Crystal; Space group; Theory; Result
CuZn2Ga; P4/mmm; r²SCAN+SOC; density of states within about 0.2 eV of the Fermi energy 0.287 states/eV per atom
1T-TaTe2; P-3m1; vdW-DF-cx; "density of states within about 0.2 eV of the Fermi energy 0.605 states/eV per atom; mean magnitude of the group velocity on the Fermi surface 5.197 10⁵ m/s"